{"formula": "monoclinic Mg3ScZr2", "sg": "C2/m", "xc": "HSE06", "near-Fermi-level density of states (DOS, window half-width ≈ 0.4 eV) [states/eV per atom]": 0.733}
{"formula": "rhombohedral Sc4Pt3Ga", "sg": "R-3m", "xc": "r2SCAN+SOC", "near-Fermi-level density of states (DOS, window half-width ≈ 0.4 eV) [states/eV per atom]": 0.565}
{"formula": "rhombohedral Ag2IrBr6", "sg": "R-3", "xc": "optB86b-vdW", "near-Fermi-level density of states (DOS, window half-width ≈ 0.4 eV) [states/eV per atom]": 0.807}
{"formula": "orthorhombic Sr2PdCu4Sb3", "sg": "C222", "xc": "PBEsol", "near-Fermi-level density of states (DOS, window half-width ≈ 0.4 eV) [states/eV per atom]": 0.298}
{"formula": "monoclinic Sn6Se5", "sg": "C2/m", "xc": "HSE06", "near-Fermi-level density of states (DOS, window half-width ≈ 0.4 eV) [states/eV per atom]": 0.275}
{"formula": "trigonal NbMoN", "sg": "P3m1", "case": "neutral Nb self-interstitial, 27-atom cell", "xc": "PBEsol", "near-Fermi-level density of states (DOS, window half-width ≈ 0.4 eV) [states/eV per atom]": 0.515}
{"formula": "Nb2W3Mo2", "sg": "R-3m", "case": "neutral W vacancy (next to 6 Mo and 2 W), 28-atom cell", "xc": "r²SCAN", "near-Fermi-level density of states (DOS, window half-width ≈ 0.4 eV) [states/eV per atom]": 0.618}
{"formula": "orthorhombic Pd7BiAs2", "sg": "Fmmm", "case": "Au-for-Pd substitution (4-fold site), 1 in 21", "xc": "r²SCAN", "near-Fermi-level density of states (DOS, window half-width ≈ 0.4 eV) [states/eV per atom]": 0.455}
{"formula": "tetragonal BaNi2SnSb", "sg": "P4/nmm", "case": "neutral Sb vacancy, 30-atom cell", "xc": "PBEsol", "near-Fermi-level density of states (DOS, window half-width ≈ 0.4 eV) [states/eV per atom]": 0.610}
{"formula": "TiSi4TaC6", "sg": "P3m1", "case": "Ge substituting for Si (site 1 of 4), 1 in 16", "xc": "r2SCAN+SOC", "near-Fermi-level density of states (DOS, window half-width ≈ 0.4 eV) [states/eV per atom]": 0.164}
{"formula": "tetragonal La2PdNi3Ga4", "sg": "P-4m2", "case": "neutral Ga vacancy (site 2 of 3), 30-atom cell", "xc": "PBEsol", "near-Fermi-level density of states (DOS, window half-width ≈ 0.4 eV) [states/eV per atom]": 0.772}
{"formula": "rhombohedral La2Rh3Al", "sg": "R-3m", "case": "neutral H at an interstitial site, 24-atom cell", "xc": "PBEsol", "near-Fermi-level density of states (DOS, window half-width ≈ 0.4 eV) [states/eV per atom]": 0.451}
{"formula": "hexagonal MoRu5", "sg": "P-6m2", "case": "Ni-for-Ru substitution (site 4 of 6), 3.33% Ni", "xc": "r²SCAN", "near-Fermi-level density of states (DOS, window half-width ≈ 0.4 eV) [states/eV per atom]": 0.888}
{"formula": "orthorhombic MgIn2Y3Zn3", "sg": "Amm2", "xc": "r²SCAN", "near-Fermi-level density of states (DOS, window half-width ≈ 0.4 eV) [states/eV per atom]": 0.466, "energy of mixing ΔE_mix (reference states: MgYZn and InYZn, both in space group P-62m) [meV/atom]": -31.29}
{"formula": "tetragonal Nb2MoRu9", "sg": "P4/mmm", "case": "neutral Mo vacancy, 48-atom cell", "xc": "r²SCAN", "near-Fermi-level density of states (DOS, window half-width ≈ 0.4 eV) [states/eV per atom]": 1.069}
{"formula": "HfZrSnN", "sg": "P-6m2", "xc": "SG4", "near-Fermi-level density of states (DOS, window half-width ≈ 0.4 eV) [states/eV per atom]": 0.443}